Computed values

## tetragonal Co₂GaY₃ (P4/mmm), using the Sc₃Co₂Ga cell parameters
HSE results
calculated band gap: 0.0 eV

## rhombohedral GeO₈Pb₃ (R-3)
r²SCAN results
density: 9.723 g/cm³
mean distance to the nearest neighbour: 2.005 Å
lattice constant a: 7.263 Å
lattice constant c: 9.221 Å
mean distance from Pb to its 6 nearest neighbours: 2.196 Å
mean distance from Ge to its 6 nearest neighbours: 1.929 Å

## alpha′-Ag₃In (Pm-3m), +1% strain along the [111] axis, no transverse cell relaxation
HISS results
lowest optical phonon at the zone centre (negative if imaginary): 92.01 cm⁻¹

## monoclinic Al₆TaTi (C2/m)
vdW-DF-cx results
density of states within about 0.2 eV of the Fermi level: 0.315 states/eV per atom